Calculated properties

SnGeSe3 [P2_1/c, #14] by r²SCAN+rVV10 shifted to the HSE06 gap -> n(0) 3.03, high-frequency dielectric constant 9.16, real refractive index (589 nm) 3.69, long-wavelength Δn 0.102, double refraction for 589 nm light 0.213, direct-transition absorption onset at α = 1 × 10⁴ cm⁻¹ 1.81 eV
Rb5TlF6 [C2/m, #12] by r²SCAN shifted to the HSE06 gap -> n(0) 1.54, high-frequency dielectric constant 2.37, real refractive index (589 nm) 1.56, long-wavelength Δn 0.000, double refraction for 589 nm light 0.000, ν_d 46